When 3C-SiC (F-43m) with As on 6.25% of the Si sites (3.0×10²¹ cm⁻³) (periodic array of neutral dopants, at the undoped r2SCAN lattice, no spin-orbit coupling) is calculated with LAK on r2SCAN geometries (remark: not checked against measurements), the Fermi level referenced to the CBM in the charged, jellium-compensated undoped cell with as many conduction electrons is 0.952 eV.

When Si3Ge (P-4m2) with Sb on 3.12% of the Ge sites (3.8×10²⁰ cm⁻³) (ordered alloy, periodic array of neutral dopants, at the undoped r2SCAN lattice, no spin-orbit coupling) is calculated with TASK on r2SCAN geometries (remark: not checked against measurements; the sampled k-points may miss some valleys), the Fermi energy E_F above the conduction-band minimum (CBM) is 0.359 eV.

We ran r2SCAN on Nb-doped InGaZnO4 (R3m, 11.1% of Ga sites substituted, 1.4×10²¹ cm⁻³) (layered Ga/Zn ordering, periodically repeated neutral impurities of C_s symmetry, r2SCAN lattice of the pure host crystal, spin-orbit coupling not included) (remark: not checked against measurements; another form is close in energy, and other methods may prefer it) and found that its electron Fermi energy (E_F − E_c) from the unperturbed host band structure at the same carrier concentration is 1.338 eV and its density of states at the Fermi energy for a rigid-band model of the pristine host with equal electron density is 2.1e+21 per eV per cm³.

We ran r2SCAN on the P42/mnm phase of SnO2 containing 1.7×10²¹ hydrogen atoms per cm³ in place of 3.12% of its oxygen atoms (neutral dopants in a periodic supercell, undoped r2SCAN lattice parameters, without SOC) (remark: not checked against measurements; the Fermi level is uncertain) and found that its Fermi energy E_F above the conduction-band minimum (CBM) is 1.056 eV.

We ran LAK on r2SCAN geometries on Sc-doped InGaZnO4 (R3m, 25% of Zn sites substituted, 3.1×10²¹ cm⁻³) (non-SOC calculation, crystal with distinct Ga and Zn layers, ordered array of charge-neutral dopants, undoped lattice constants from r2SCAN) (remark: not checked against measurements) and found that its Fermi energy E_F above the conduction-band minimum (CBM) is 1.893 eV.

We ran r2SCAN on Y-doped InGaZnO4 (R3m, 25% of Zn sites substituted, 3.1×10²¹ cm⁻³) (non-SOC calculation, crystal with distinct Ga and Zn layers, ordered array of charge-neutral dopants, undoped lattice constants from r2SCAN) (remark: not checked against measurements) and found that its Fermi energy E_F above the conduction-band minimum (CBM) is 1.926 eV.

When ZnO:F (P6₃mc) with [F] = 8.8×10²⁰ cm⁻³ (2.08% of O sites) (neutral dopants in a periodic supercell, undoped r2SCAN lattice parameters, without SOC) is calculated with LAK on r2SCAN geometries (remark: not checked against measurements), the electron Fermi energy (E_F − E_c) from the unperturbed host band structure at the same carrier concentration is 1.024 eV and the density of states at the Fermi energy for a rigid-band model of the pristine host with equal electron density is 1.7e+21 per eV per cm³.

We ran TASK on r2SCAN geometries on Cl-doped β-Ga2O3 (C2/m, 5.56% of O sites substituted, 3.2×10²¹ cm⁻³) (periodic array of neutral dopants, site beside 3 Ga (1 of them tetrahedral), at the undoped r2SCAN lattice, no spin-orbit coupling) (remark: not checked against measurements) and found that its electron Fermi energy (E_F − E_c) from the unperturbed host band structure at the same carrier concentration is 1.813 eV and its density of states at the Fermi energy for a rigid-band model of the pristine host with equal electron density is 3.6e+21 per eV per cm³.

When crystalline germanium (Fd-3m) doped to 1.4×10²¹ cm⁻³ with substitutional phosphorus (3.12 atomic percent) (periodically doped with neutral impurities, r2SCAN cell parameters from before doping, excluding SOC, CB edge read at the L point) is calculated with r2SCAN (remark: not checked against measurements), the electron Fermi energy (E_F − E_c) from the unperturbed host band structure at the same carrier concentration is 0.530 eV and the density of states at the Fermi energy for a rigid-band model of the pristine host with equal electron density is 7.2e+21 per eV per cm³.

When P-substituted SiGe (F-43m, 3.7% P occupancy on the Ge site, 8.7×10²⁰ cm⁻³) (ordered alloy phase, periodic dopants in the neutral charge state, undoped r2SCAN lattice vectors, spin-orbit effects omitted) is calculated with LAK on r2SCAN geometries (remark: not checked against measurements), the electron Fermi energy (E_F − E_c) from the unperturbed host band structure at the same carrier concentration is 0.252 eV and the density of states at the Fermi energy for a rigid-band model of the pristine host with equal electron density is 5.5e+21 per eV per cm³.

We ran LAK on r2SCAN geometries on ZnO (P63mc) with Hf on 2.78% of the Zn sites (1.2×10²¹ cm⁻³) (periodic array of neutral dopants, at the undoped r2SCAN lattice, no spin-orbit coupling) (remark: not checked against measurements) and found that its Fermi level referenced to the CBM in the charged, jellium-compensated undoped cell with as many conduction electrons is 1.653 eV.

When the P42/mnm phase of SnO2 containing 1.1×10²¹ tantalum atoms per cm³ in place of 4.17% of its tin atoms (neutral dopants in a periodic supercell, undoped r2SCAN lattice parameters, without SOC) is calculated with r2SCAN (remark: not checked against measurements), the Fermi level referenced to the CBM in the charged, jellium-compensated undoped cell with as many conduction electrons is 1.297 eV.